Simulation summary

## BiMn4Se8 (space group R-3m)
r2SCAN+rVV10 results
total magnetic moment per atom: 1.15 μ_B/atom

## K3S6ScU2 (space group C2/m)
r2SCAN+rVV10 results
total magnetic moment per atom: 0.50 μ_B/atom

## MgO4ScV (space group C2/m)
r2SCAN+U results
total magnetic moment per atom: 0.00 μ_B/atom

## K2NpSe4Sn (space group P2/m)
r2SCAN+rVV10 results
total magnetic moment per atom: 0.00 μ_B/atom

## LuFe6Ga6 (space group Immm)
r2SCAN results
total magnetic moment per atom: 1.00 μ_B/atom

## AmGd3O14Zr4 (space group R-3m)
r2SCAN results
total magnetic moment per atom: 0.68 μ_B/atom

## CF2NaO3Yb (space group Pnma)
r2SCAN results
total magnetic moment per atom: 0.12 μ_B/atom

## CuF6HgK (space group P312)
r2SCAN results
total magnetic moment per atom: 0.22 μ_B/atom

## Cl8LiPu2 (space group C2/m)
r2SCAN+rVV10 results
total magnetic moment per atom: 0.82 μ_B/atom

## Au3Mn2Pd7 (space group Fmmm)
r2SCAN results
total magnetic moment per atom: 0.00 μ_B/atom

## CrGaRu2 (space group P4/mmm)
r2SCAN results
total magnetic moment per atom: 0.00 μ_B/atom

## AuBa2P3 (space group Fmmm)
r2SCAN+rVV10 results
total magnetic moment per atom: 0.00 μ_B/atom

## Co5Sc4Zr (space group P4/mmm)
r2SCAN results
total magnetic moment per atom: 0.18 μ_B/atom

## F12PbTl2V3 (space group C2/m)
r2SCAN+U results
total magnetic moment per atom: 0.17 μ_B/atom

## CoLaO3 (space group C2/c)
r2SCAN+U results
total magnetic moment per atom: 0.00 μ_B/atom
expt.: CoLaO3 (phase not stated): saturation moment per atom = 0.12 μB (10 K, tensile-strained epitaxial film on LSAT(110), magnetization curve)

## Mn2Co4Ga2C (space group I4/mmm)
r2SCAN results
total magnetic moment per atom: 1.11 μ_B/atom